Calculated properties

r2SCAN+rVV10 run on polar orthorhombic (Pca21) Hf0.5Zr0.5O2 with Sc on 6.25% of the cation sites and H on 3.12% of the anion sites, stress-free, one quasi-random Hf15Zr15Sc2O62H2 cell, single domain, axis 1 the long one and 3 along the polarization as counted from fluorite (remark: not checked against measurements) finished: stiffness tensor element c11 = 385 GPa, stiffness tensor element c22 = 391 GPa, stiffness tensor element c33 = 388 GPa, stiffness tensor element c23 = 129 GPa, stiffness tensor element c13 = 114 GPa, stiffness tensor element c12 = 148 GPa